First-principles data

HSE06 (partly with r2SCAN force constants) + T-matrix predicts that Bi on Al's site in alpha-Al2O3 (R-3c) (neutral) (remark: not checked against measurements) has a resonant phonon-scattering frequency of 2.8 THz.
a collision-limit estimate on PBE0-D3(BJ) predicts that the gas-phase reaction HfCl3(NEt2) → HfCl2(NEt2) + Cl (remark: not checked against measurements) has a log10 of an upper bound on the high-pressure rate constant in s⁻¹ (200 °C) of -38.9, a log10 of an upper bound on the high-pressure rate constant in s⁻¹ (300 °C) of -29.1 and a log10 of an upper bound on the high-pressure rate constant in s⁻¹ (400 °C) of -22.3.
RPBE predicts that GaN (P63mc) (wurtzite phase, under uniaxial tensile stress in the [2-1-13] direction) has a true tensile stress (at 15% tensile strain) of 27.8 GPa, a true tensile stress (at 17.5% tensile strain) of 29.5 GPa, a true tensile stress (at 18.2% tensile strain) of 29.4 GPa, a true tensile stress (at 18.8% tensile strain) of 29.3 GPa, a true tensile stress (at 19.4% tensile strain) of 28.7 GPa and a true tensile stress (at 20% tensile strain) of 26.4 GPa.
harmonic transition-state theory on r2SCAN+rVV10//rev-vdW-DF2 gives the reaction Al(N(CH3)2)3F* → Al(N(CH3)2)3* + F* on Al/Ir-terminated IrAl(110) (remark: the same calculation in rev-vdW-DF2 missed its lab check on barriers) a log10 of the forward rate constant in s⁻¹ (200 °C) of 4.0, a log10 of the forward rate constant in s⁻¹ (300 °C) of 5.8, a log10 of the forward rate constant in s⁻¹ (400 °C) of 7.0 and a log10 of the backward rate constant in s⁻¹ (300 °C, per site at unit coverages) of 9.2.
r2SCAN ΔSCF on r2SCAN+rVV10 geometries predicts that an O atom (in C10H14InO4; bonded to C and In; accepting an H bond from O; one of 4 alike) of the adsorbed product of the step O-H* + In(acac)3 → O-In(acac)2* + Hacac on amorphous InGaZnO4 with a surface OH density of 6.9 nm⁻² (surface concentration Γ = 0.86 nm⁻²) (remark: its lab check passed, but had no case like this; one small patch, and a learned potential made the glass; the surface is metastable, as it has a lower form; the product may have lower forms) has a core-level O 1s binding energy (from the vacuum level of the adsorbate-free surface, calibrated to one measured line) of 536.44 eV, a core-level O 1s binding-energy shift (relative to the substrate's own line) of 1.90 eV, an initial-state part of the O 1s shift (relative to the substrate's own line) of 1.05 eV and a final-state (screening) part of the O 1s shift (relative to the substrate's own line) of 0.85 eV.
rev-vdW-DF2 gives MoOCl4 adsorbed on bare Cu(111) (coverage 1.14 per nm², intact) (remark: at best metastable, as a reacted form is lower in r2SCAN+rVV10) a shortest bond from adsorbate Cl to surface Cu of 2.38 Å.
HSE06-D3(BJ)//r2SCAN+rVV10 predicts that bis(cyclopentadienyl)dimethylhafnium adsorbed on a full inhibitor layer of bis(dimethylamino)dimethylsilane (bound by SiMe2(NMe2)2 + H* → SiC4H12N* + C2H7N; 2.1 per nm²) on amorphous SiO2 with 4.1 OH per nm² (1.45 nm² cell) (remark: not checked against measurements; one patch of a glass that a learned potential made; the slab has a lower form) has a molecular adsorption energy (negative if bound) of -0.92 eV.
r2SCAN+rVV10//rev-vdW-DF2 gives CH3C adsorbed on Al/Sc-terminated Al3Sc(111) (lateral cell area: 1.16 nm²) (remark: not checked against measurements; the surface itself rearranges; at best metastable in rev-vdW-DF2) a mean formation energy per adsorbate (10.3 per nm², against CH4(g) and H2(g)) of 2.52 eV.
HSE gives wurtzite AlN with Sr on 25% of the cation sites and Zr on 25% of the cation sites (stress-free, one quasi-random Al24Sr12Zr12N48 cell) a longitudinal sound speed along c at open circuit of 6.15 km/s.
r²SCAN predicts that an O atom (bonded to 2 In and 2 Zn; 3.47 Å from the defect) at interstitial H (charge -1; as H on metal; nearest metals Zn at 1.7 Å, Zn at 1.8 Å, In at 2.6 Å, In at 2.9 Å and Ga at 3.0 Å) in In-Ga-Zn oxide (amorphous, 5:1:6 metal atomic ratio) (remark: such values missed their lab check; a learned potential made the glass; usually not the lowest form at this charge) has a quadrupole coupling C_Q of ¹⁷O of -1.35 MHz and a field-gradient asymmetry η of 0.64.
B2GP-PLYP-D3(BJ)//ωB97X-D3(BJ) predicts that the gas-phase dissociative electron attachment e⁻ + PhNMe2 → Ph + NMe2⁻ (parent molecule: N,N-dimethylaniline) (remark: not checked against measurements) has a thermochemical threshold energy at 0 K of 3.53 eV.
optB88-vdW on rev-vdW-DF2 geometries predicts that an ordered monolayer of the carboxylic acid C19H38O2 (R-COOH → RCOO* + H*, R = octadecyl, H* on a surface anion) on bare (001) surface of the monoclinic polymorph of HfO2 (areal density 3.79 nm⁻², 1-molecule supercell) (remark: this kind of calculation missed its lab check; such changes were mostly too negative; includes a rearrangement of the surface) has a change in work function on coating (the step in the vacuum level, with no band bending) of -1.79 eV.
LAK ΔSCF on r2SCAN geometries gives an O atom (bonded to 4 Hf at 2.05 to 2.69 Å; 2.1 Å from the defect's centre; 3.4 Å into the amorphous HfO2 from the electrode's outer plane) at an O vacancy (2.2 Å into the amorphous HfO2 from the electrode's outer plane) in a stack of Ru/a-HfO2/Ru junction with (0001)-oriented electrodes (remark: atoms' shifts narrowly missed their lab check; one small model of the interface; the stack has a lower, rebuilt form; includes a wider rearrangement of the stack; the shift's zero is unsure by a few tenths of an eV) a core-level O 1s binding-energy shift (relative to the mean line 3 to 5.5 Å from the metal in the amorphous HfO2 without the defect) of -0.06 eV.
r²SCAN gives an O atom (bonded to 1 Ta at 1.88 Å and 1 Hf at 2.04 Å with an angle of 109°; 1.8 Å into the amorphous HfO2 from the electrode's outer plane) in a stack of amorphous HfO2 between TaN(001) electrodes with 4.8 more O per nm² (remark: one small model of the interface; the stack has a lower, rebuilt form) a Bader charge of O (ground state) of -1.22 e and a gain of electrons on the atom with a core hole (in the bands within about 1 eV of the Fermi level) of -0.02.
PBE0-D3(BJ)//ωB97X-D3(BJ) gives the gas-phase dissociative ionization e⁻ + YCl2 → YCl + Cl⁺ + 2 e⁻ (remark: not checked against measurements) a thermochemical threshold energy at 0 K of 18.07 eV.
GGA-PBEsol predicts that the band of the N-H stretch of hydrogen-bonded NH bonded to Hf and Si (one mode per cell) at the reacting site after the step N-H* + Hf(MeCp)2Me(OMe) → N-Hf(MeCp)2(OMe)* + CH4 on β-Si3N4(0001) with 6.0 NH2/nm² and 6.0 NH/nm² (A_cell = 1.5 nm²) (remark: not checked against measurements; the product may have lower forms; rough, from few k-points) has an infrared intensity (per cell, summed over both in-plane directions) of 550 km/mol.